{"compound": "orthorhombic Ge₄HfSi₄V₃", "space_group": "C222", "method": "LAK", "remark": "doubtful: it includes the strain energy of another functional's geometry", "energy of mixing from VSiGe and HfSiGe in the F222 structure [meV/atom]": 39.98}
{"compound": "cubic Al₃Cu", "space_group": "Pm-3m", "system": "(111) slab, 4.5 Å film", "method": "LDA", "work function [eV]": 4.45}
{"compound": "orthorhombic Sr2Si", "space_group": "Pnma", "method": "PBEsol", "computed band gap [eV]": 0.32}
{"compound": "rhombohedral AsIn₂P", "space_group": "R-3m", "system": "(11-20) slab, 3.9 Å film", "method": "MS2", "work function [eV]": 4.63}
{"compound": "CuAu-ordered InGaP2", "space_group": "P-4m2", "method": "PBE", "elastic Debye temperature [K]": 346.5}
{"compound": "monoclinic PtS₈SnZr₂", "space_group": "C2/m", "method": "PBE+D3(BJ)", "computed band gap [eV]": 0.62}
{"compound": "Zr3TiO8", "space_group": "I-42m", "method": "PBE", "density [g/cm³]": 5.499, "mean distance to the nearest neighbour [Å]": 1.988, "lattice constant a [Å]": 5.070, "lattice constant c [Å]": 10.56, "mean distance from Zr to its 4 nearest neighbours [Å]": 2.108, "mean distance from Ti to its 4 nearest neighbours [Å]": 1.859}
{"compound": "Ta4Co2N", "space_group": "Fd-3m", "method": "SevenNet-0 (machine-learned potential)", "formation energy [eV per atom]": -0.59}